Computed values

crystal; case; theory; remark; Bader charge of the reacting Ru atom at the transition state [e]; Bader charge of the reacting Hf atom at the transition state [e]; Bader charge of the reacting N atom at the transition state [e]
clean (0001) facet of Ru; "reaction Hf(NMe2)4 → Hf(NMe2)3* + NMe2* (Hf(NMe2)4 = tetrakis(dimethylamido)hafnium) at a full inhibitor layer of benzenethiol (bound by PhSH → C6H5S* + ½ H2; 1.9 per nm²), supercell area of 1.57 nm²"; r2SCAN+rVV10; "an unconfirmed saddle; the inhibitors move aside, over an unknown barrier"; 0.23; 2.35; -1.13